First-principles data

SeTi<sub>2</sub> [P4/nmm]; r2SCAN; density 5.166 g/cm³; mean nearest-neighbor separation 2.648 Å; a-axis lattice constant 3.451 Å; unit cell dimension c 9.430 Å; average distance from the Ti site to its 10 nearest neighbors 2.842 Å